Calculated properties

As measured, the (110) surface of GaSb (F-43m) has an ionisation energy of 4.76 eV (single crystal, (110) face, photoelectric threshold). Calculations on the (110) surface plane of gallium antimonide (8.6 Å thick) with PBE+D3(BJ) yield an ionization potential of 4.51 eV.
Calculations on the (110) surface plane of MnKCsH6 (space group F-43m) (12.0 Å thick) with GGA-PBEsol yield an ionization potential of 5.01 eV.
Calculations on a free-standing 2D crystal of CdCaBr4 (space group C2/m) (thickness 1 layer) with LDA yield an ionization potential of 7.58 eV.
Calculations on the (11-20) surface plane of Al2NP (space group R3m) (10.3 Å thick) with GGA-PBEsol yield an ionization potential of 4.90 eV.